Formula & Space group & experiment & Theory & Result \\
\hline
F₂Ge₃O₅ & Immm & - & HSE06 & theoretical minimum direct band gap 4.13 eV \\
BeI₁₂Zr₆ & R-3 & - & HSE06 & theoretical minimum direct band gap 1.40 eV \\
Th3O2N2F2 & P-3m1 & - & HSE06 & theoretical minimum direct band gap 4.03 eV \\
vacancy-ordered double perovskite K2PdCl6 & Fm-3m & - & HSE06 & theoretical minimum direct band gap 2.23 eV \\
KCl·H₂O & Pmma & - & HSE06 & theoretical minimum direct band gap 6.52 eV \\
AgH₂Rb & I-42d & - & r²SCAN & theoretical minimum direct band gap 2.83 eV \\
KPaO3 & Pm-3m & - & HSE06 & theoretical minimum direct band gap 5.38 eV \\
LiYF4 & I41/a & band gap 10.3 eV (scheelite, single crystal) & r²SCAN & theoretical minimum direct band gap 8.93 eV \\
BrNTh & P4/nmm & - & HSE06+D3 & theoretical minimum direct band gap 3.65 eV; ρ 8.95 g/cm^3; ΔE vs. competing phases -335 meV/atom \\
AsCdS₃Tl & C2/m & - & HSE06 & theoretical minimum direct band gap 2.45 eV \\
Cu2HgS2 & C2/m & - & r²SCAN & theoretical minimum direct band gap 0.21 eV \\
Cs₂O₂Zn & Ibam & - & r²SCAN & theoretical minimum direct band gap 2.61 eV \\
K₂S₅Sn₂ & C2/c & density 3.35 g/cm³ (monoclinic, calculated from the measured cell, X-ray) & HSE06+D3 & theoretical minimum direct band gap 2.74 eV; ρ 3.49 g/cm^3; ΔE vs. competing phases -21 meV/atom \\
AsCuK₆O₂ & C2/m & - & HSE06 & theoretical minimum direct band gap 1.53 eV \\
matlockite-type ClLaO & - & - & HSE06 & theoretical minimum direct band gap 5.70 eV \\
GeS₄Zn₂ & I-42m & - & HSE06 & theoretical minimum direct band gap 3.65 eV \\
BeCuSe₂Tl & I-4m2 & - & HSE06 & theoretical minimum direct band gap 2.01 eV \\
InCl3 & C2/m & - & HSE06 & theoretical minimum direct band gap 4.97 eV \\
Cl₅Pb₂Rb & I4/mcm & Cl5Pb2Rb (monoclinic, P21/c): band gap 4.83 eV & HSE06 & theoretical minimum direct band gap 4.85 eV \\
Al₂S₄Sr & Cccm & - & HSE06 & theoretical minimum direct band gap 5.02 eV \\
Br₄Rb₂Sr & C2 & - & HSE06 & theoretical minimum direct band gap 5.23 eV \\
Ca₃O₈V₂ & C2/c & Ca3O8V2 (R3c): optical gap 3.5 eV (fundamental absorption boundary, optical absorption) & HSE06 & theoretical minimum direct band gap 5.16 eV \\
O₆PaSr₂Y & P2₁/c & - & r²SCAN & theoretical minimum direct band gap 3.93 eV \\
RbPaO3 & R-3m & - & HSE06 & theoretical minimum direct band gap 4.72 eV \\
CuNSTh & P4/nmm & - & HSE06 & theoretical minimum direct band gap 2.42 eV \\
BaBiO2I & Cmcm & - & HSE06 & theoretical minimum direct band gap 4.23 eV \\
HfGeO4 & I41/a & - & HSE06 & theoretical minimum direct band gap 6.31 eV \\
monticellite (CaMgO₄Si) & Pnma & - & r²SCAN & theoretical minimum direct band gap 5.46 eV \\
Rb2TaSbO6 & Fm-3m & - & HSE06 & theoretical minimum direct band gap 3.98 eV \\
CaLi₂O₂ & P-3m1 & - & r²SCAN & theoretical minimum direct band gap 5.77 eV \\
F₃Sn & R-3 & - & HSE06 & theoretical minimum direct band gap 4.74 eV \\
K₃O₄P & Pmmn & - & r²SCAN & theoretical minimum direct band gap 4.78 eV \\